First-principles data

Task: estimate the LDA result for In16Au2Ag3Ni3 (space group I222) (remark: doubtful: it includes the strain energy of another functional's geometry).
Answer: energy of mixing from Ag3AuIn8 and Ni3AuIn8 in the Ibam structure 23.67 meV/atom